formula	space group	case	functional	remark	result
monoclinic ZrO₂	-	F dopant on an O site complexed with a F dopant on an O site (FO–FO), charge +1, spin 1/2, on the O site with 3 Zr at a mean 2.09 Å and the O site with 3 Zr at a mean 2.09 Å, about C1 symmetry, nucleus: Zr with 5 O at 2.11 to 2.20 Å and 2 F at 2.21 Å, with the most spin	HSE06	not checked against measurements	e²qQ/h (⁹¹Zr) -37.1 MHz; asymmetry of the EFG tensor 0.67
the gas-phase reaction Ni(CH2CHCH2)Cp → NiHCp + CH2CCH2	-	-	transition-state theory on PBE0-D3(BJ) with Lindemann falloff	the same calculation in ωB97M-V missed its lab check on main-group rates; the saddle lies below the separated products; a bond opens before this saddle, over an unknown barrier; the products need a change of spin	decadic logarithm of the maximum rate coefficient in s⁻¹ at 300 °C in 100 Pa of N₂ -2.9
a 5-atom Mg cluster on bare CoSi2(111), ending in a Si-Co-Si trilayer	-	lowest form found, unreacted with the surface	r²SCAN+rVV10	this method missed its lab check; a larger cell may hold a lower, longer shape	average adatom–adatom binding energy per atom of the cluster, isolated-adatom reference (positive = attractive) -0.74 eV; energy cost of splitting off one atom as an isolated adatom -2.09 eV; formation energy per metal atom (reference: bulk metal) -0.66 eV; average energy per atom needed to remove all atoms of the cluster from the surface to vacuum as free atoms 2.47 eV; dissociation energy into adsorbed 3-atom and 2-atom clusters -2.49 eV
O vacancy close to the Ge(110)/GeO₂ interface	-	depth 0.3 Å in a-GeO₂ from interface 1, site with 2 Ge bonds, Fermi level at the Ge valence-band maximum, referenced to O₂ molecules	HISS	one site in one model; not checked against measurements	E_form(q = 0) 2.63 eV
gas-phase electron-impact dissociative ionization Cr(CO)₅(PH₃) + e⁻ → PH₃⁺ + Cr(CO)₅ + 2e⁻	-	-	ωB97M-V//ωB97X-D3(BJ)	not checked against measurements	thermodynamic threshold energy at 0 K 11.24 eV
Mo₃Si	Pm3̄n, cubic	B bound to the Si vacancy, B neighboring 12 Mo, incl. Si vacancy formation, μ_B from B₂H₆ with H₂ as product, μ_Si from pure Si	RPBE on rescaled r²SCAN geometries	not checked against measurements	solution energy E_sol excluding zero-point energy 1.98 eV; heat of solution with the ZPE correction calculated in r2SCAN 1.60 eV
a-Ga-Zn-O (cation ratio Ga:Zn = 1:2)	-	O atom (bonded to 1 Ga and 2 Zn; 2.82 Å from the defect) at interstitial H (charge +1; as a hydroxyl; nearest metals Zn at 2.3 Å, Zn at 2.5 Å, Ga at 2.6 Å, Zn at 2.8 Å and Zn at 2.9 Å)	HSE06 on r²SCAN geometries	such values missed their lab check; a learned potential made the glass; the sign means little, as η is near 1	C_Q (e²qQ/h) of ¹⁷O -3.24 MHz
gaseous AsH2(OH)	-	name: hydroxyarsine	binary-encounter-Bethe (BEB) theory on G0W0 levels//ωB97X-D3(BJ)	not checked against measurements	σ_ion (total, electron impact, 100 eV) 6.43 Å²; σ_ion (total, electron impact, 200 eV) 5.05 Å²; σ_ion (total, electron impact, 500 eV) 2.94 Å²; σ_ion (total, electron impact, 1000 eV) 1.78 Å²